Computed values

Formula	Space group	System	Method	Remark	Result
TaCo4Cu	F-43m	ε_biax = +4.5% in the (001) plane	DFT (PBEsol)	-	DOS near E_F (about ±0.2 eV) 1.341 states/eV per atom; spin polarization ratio near the Fermi energy -54.37 %; largest atomic spin magnetic moment 0.881 μ_B; MAE per atom (> 0 for easy axis) 0.046 meV atom⁻¹; magnetocrystalline anisotropy energy density (positive for an easy axis) 0.608 MJ/m³; orbital magnetic moment μ_L of the most magnetic species 0.069 μ_B
Ta4TiPt3	Cmmm	-	LAK	-	DOS near E_F (about ±0.2 eV) 0.585 states/eV per atom
AgBC4N4	P-43m	-	B1WC	-	calculated bandgap 5.81 eV
Ta4Rh	I4/m	-	DFT (PBEsol)	-	cell volume per atom 16.8 A^3/atom
BaSrCa2As2O	I4mm	-	DFT (r2SCAN)	-	hole effective mass (harmonic mean over directions) 0.324 m0
Nb3CrAl2B2	P3m1	-	TPSS	-	DOS near E_F (about ±0.2 eV) 0.474 states/eV per atom
Ag6AsPO8	R3	-4.5% biaxial strain in the (10-10) plane, other dimensions held	LC-ωPBE	-	calculated bandgap 7.01 eV
L12 VRh3	-	ε_biax = +0.8% in the (001) plane	DFT (PBEsol)	-	average Fermi velocity 4.829 10⁵ m/s; elastic strain energy 2.417 meV atom⁻¹; avg. in-plane stress (+ = tension) 3.701 GPa
CaZnO2	Pmmn	under biaxial strain of +2.4% in the (001) plane, other dimensions fixed	rigid-ion Morse (force field)	-	elastic strain energy 12.02 meV atom⁻¹; avg. in-plane stress (+ = tension) 6.598 GPa
C8H5ClN4	P-1	-	rVV10	without LO-TO splitting	highest Γ-point phonon frequency 3125 1/cm
Sn3HfS3Se5	P3m1	-	hybrid DFT (HSE06)	-	strong optical absorption onset E_onset at 10 μm⁻¹ 2.392 eV; reflectivity R(λ = 589 nm) 30.38 %; n(589 nm) 3.451; 589 nm extinction coefficient 0.133; n(193 nm) 2.490; 193 nm extinction coefficient 2.283
ScTa2Ga4	I4/mmm	-	DFT (r2SCAN)	-	single-crystal elastic constant C33 275.3 GPa; single-crystal elastic constant C44 71.52 GPa; Poisson's ratio (Voigt–Reuss–Hill average) 0.257; longitudinal wave velocity of the polycrystalline aggregate 5.076 km s⁻¹; transverse elastic wave velocity in the polycrystal 2.905 km s⁻¹; elastic-constant Debye temperature T_D 373.0 K